First-principles data

WS₂, two-dimensional crystal
functional: r²SCAN
ionisation energy: 5.92 eV

ordered Hf₀.₅Zr₀.₅PI, two-dimensional crystal
functional: HSE06@PBE
remark: doubtful
ionisation energy: 6.82 eV

WTe₂, two-dimensional crystal
functional: GGA-PBE
ionisation energy: 4.06 eV

Sb₂OS₂, two-dimensional crystal, uniaxial strain of +2.4% in the sheet plane, transverse to the shortest primitive vector
functional: LAK
ionisation energy: 5.61 eV

CdI₂, two-dimensional crystal, in-plane ε_xx = ε_yy = -0.8%
functional: PBE+D3
ionisation energy: 6.25 eV

TiBr₂, two-dimensional crystal, uniaxially strained by +2.4% along a shortest lattice vector, transverse dimensions unchanged
functional: HSE
ionisation energy: 4.88 eV

GeSe, two-dimensional crystal, uniaxial strain of -1.6% in the sheet plane, transverse to the shortest primitive vector
functional: HSE06@PBE
remark: doubtful
ionisation energy: 6.48 eV

Sb₂AsPS₈, two-dimensional crystal
functional: r²SCAN
ionisation energy: 5.84 eV

ordered W₀.₅Mo₀.₅Te₂, two-dimensional crystal
functional: DFT-LDA
ionisation energy: 5.04 eV

MoSSe, two-dimensional crystal, in-plane ε_xx = ε_yy = +2%
functional: PBE0@PBE
remark: doubtful
ionisation energy: 5.79 eV

AgPb₄O₄Cl, two-dimensional crystal
functional: r2SCAN+rVV10
ionisation energy: 5.91 eV

ordered HfS₀.₅Se₁.₅, two-dimensional crystal
functional: DFT-LDA
ionisation energy: 5.71 eV

ordered W₀.₅Mo₀.₅Se₂, two-dimensional crystal, in-plane ε_xx = ε_yy = +2%
functional: GGA-PBE
ionisation energy: 5.27 eV

MoSe₂, two-dimensional crystal
functional: GGA-PBE
ionisation energy: 5.33 eV

GaTe, two-dimensional crystal
functional: GGA-PBEsol
ionisation energy: 5.34 eV

Ga2Sb2S3Te3, sheet
functional: GGA-PBE
remark: doubtful
ionisation energy: 4.85 eV

ordered InSe₀.₅S₀.₅, two-dimensional crystal, in-plane ε_xx = ε_yy = -1.5%
functional: RPBE
remark: doubtful
ionisation energy: 6.20 eV

ordered ZrPCl₀.₅Br₀.₅, two-dimensional crystal, in-plane ε_xx = ε_yy = +1%
functional: optB88-vdW
remark: doubtful
ionisation energy: 4.49 eV

Bi₂Sb₄Se₃Te₆, two-dimensional crystal, in-plane ε_xx = ε_yy = +2%
functional: HSE
ionisation energy: 5.56 eV

WSe₂, two-dimensional crystal
functional: PBEsol+SOC
ionisation energy: 4.92 eV

HfSe2, sheet
functional: GGA-PBEsol
ionisation energy: 5.45 eV

ZrSSe, sheet, on the lattice of SnSSe
functional: HSE06@PBE
remark: doubtful
ionisation energy: 6.38 eV

GeC, two-dimensional crystal, uniaxial ε = -0.8% along the shortest lattice translation
functional: PBE+D3
ionisation energy: 4.45 eV

GeSSe, two-dimensional crystal
functional: r²SCAN
remark: doubtful
ionisation energy: 5.79 eV

ordered In₀.₅Ga₀.₅Se₀.₅Te₀.₅, two-dimensional crystal, in-plane ε_xx = ε_yy = +1.2%
functional: SCAN
remark: doubtful
ionisation energy: 5.23 eV

P, sheet
functional: r²SCAN
ionisation energy: 5.08 eV

Bi₂S₃, two-dimensional crystal, using the Bi₂Se₃ cell parameters
functional: HSE
ionisation energy: 6.95 eV

NbReS₄, two-dimensional crystal, in-plane ε_xx = ε_yy = +4.8%
functional: HSE06@PBE
ionisation energy: 5.69 eV

HfSSe, sheet
functional: DFT-LDA
ionisation energy: 5.87 eV

SnPt2S2Te3Se, sheet, +2.4% uniaxial strain along a shortest lattice vector, other dimensions held
functional: r²SCAN
remark: doubtful
ionisation energy: 5.58 eV

Hf3TiSe8, sheet
functional: HSE
ionisation energy: 5.96 eV

HfTiS2Se2, sheet, -1.6% biaxial strain in its plane
functional: r²SCAN
ionisation energy: 5.73 eV